Compound  Case  experiment  Functional  Calculated maximum bandgap in the neighbourhood of the Fermi energy [eV]  Calculated gap between the highest occupied and lowest unoccupied levels [eV]  net μ_spin per cell [μ_B]  Largest single-site spin moment (m_max) [μ_B]
ilmenite-type LiNbO3  Sn atom occupying a Li lattice site, 1 out of 8  undoped LiNbO3 (R3c): band gap 4.0 eV (approximate)  DD-r2SCANH  2.595  2.317  1  0.498